{"compound": "Sc3C", "space_group": "C2/m, No. 12", "method": "r²SCAN", "E_f [eV atom⁻¹]": -0.40}
{"compound": "Pd5Te", "space_group": "C2/m", "method": "r²SCAN+rVV10", "bulk modulus B [GPa]": 157}
{"compound": "BiIn2Te3", "space_group": "Immm, No. 71", "method": "r²SCAN+rVV10, for the best-conducting or the mean polarisation", "remark": "above a zero of ε1 at 1.86 eV that is too damped to count", "lowest plasmon energy (best-conducting or mean polarization) [eV]": 14.48}
{"compound": "AgCu2AsTe4", "space_group": "I-4, No. 82", "method": "r²SCAN+rVV10", "modulus of rigidity [GPa]": 16, "tensile modulus [GPa]": 43}
{"compound": "Zn2TaN3", "space_group": "Cmc21", "method": "HSE06", "κ_lat (a axis, 300 K, HSE06 BTE) [W/m-K]": 20.47, "HSE06 phonon thermal conductivity in the b direction at room temperature from Boltzmann transport theory [W/m-K]": 21.11, "HSE06 lattice thermal conductivity κ_lat in the c direction at room temperature from the phonon Boltzmann equation [W/m-K]": 24.01, "phonon mean free path at 50% cumulative lattice thermal conductivity at room temperature (BTE, HSE06) [nm]": 116.7, "κL,avg (300 K, isotopically pure, BTE, HSE06) [W/m-K]": 22.76, "relative weight of the four-phonon channel in the scattering of phonons that carry heat, from HSE06-based Boltzmann transport at room temperature [%]": 6.5}
{"compound": "Zr2BC", "space_group": "Cmcm, No. 63", "method": "r²SCAN", "lowest principal value of ρe-ph at room temperature from r2SCAN with any correction for spin-orbit interaction [uOhm cm]": 18.86}
{"compound": "CaRhIn4", "space_group": "Pmma, No. 51", "method": "linear response in r²SCAN", "electron-phonon interaction constant λ": 0.21}
{"compound": "Ag2MgGeTe4", "space_group": "I-4, No. 82", "system": "temperature: 300", "method": "r²SCAN", "c-axis κ_lat at room temperature from first-principles Boltzmann transport (r²SCAN) [W/m-K]": 1.08, "r2SCAN isotope effect P = (κ_pure − κ_nat)/κ_nat on the lattice thermal conductivity at room temperature [%]": 0.6}